Simulation summary

Crystal, Case, Theory, Remark, Adsorbate-induced shift in the spin moment of the FM slab [μB per molecule]
Ni(111) (clean surface), "ordered monolayer of the amine C8H19N (R-NH2 → RNH2*, R = octyl), coverage 4.81 molecules nm⁻², 1 per surface cell", r²SCAN+rVV10 on rev-vdW-DF2 geometries, not checked against measurements; uncertain by about 0.2 μB, -0.3